DFT results

OH-terminated α-cristobalite SiO$_{2}$(101) bearing 4.9 single Si–OH groups per square nanometer, adsorbed product of the step O-SiH(NMe2)2* + NH3 → O-SiH(NH2)(NMe2)* + HNMe2 (earlier: SiH(NMe2)3 binds at O-H and loses NMe2 as HNMe2), coverage 0.61 per nm² | r²SCAN on r²SCAN+rVV10 geometries (remark: the product may have lower forms) | shift of the vacuum level by the adsorbate (relative to the adsorbate-free surface) -0.54 eV